Computed values

A complex of a Nb atom occupying a Zr lattice site and a Sr atom occupying a Zr lattice site in monoclinic zirconium oxide in P21/c (charge 0, spin 1/2, about C1 symmetry, nucleus: Zr with 7 O at 2.04 to 2.32 Å, 3.91 Å from the atom with the most spin) was studied in r²SCAN on HSE06 geometries (remark: this charge is never the stable one; the isotropic part lacks core polarization; in a test radical the isotropic part was over 25% off the all-electron value), where its ⁹¹Zr anisotropic hyperfine coupling constant b (A∥ = a + 2b) equals -3.72 MHz.
Within r²SCAN on HSE06 geometries, a complex of an Al atom occupying a Zr lattice site and the O vacancy in HfZrO4 (HZO) in Pc (polar orthorhombic phase, Hf and Zr in alternate (001) planes, charge 0, spin 1/2, on the O site with 2 Hf and 2 Zr at a mean 2.19 Å, about C1 symmetry, nucleus: Zr with 6 O at 2.04 to 2.24 Å, with the most spin) (remark: hardly checked against measurements for such a metal; the orbital term is left out, and may be large; the isotropic part lacks core polarization; in a test radical the isotropic part was over 25% off the all-electron value) is found to have a ⁹¹Zr anisotropic hyperfine coupling constant b (A∥ = a + 2b) of -12.5 MHz.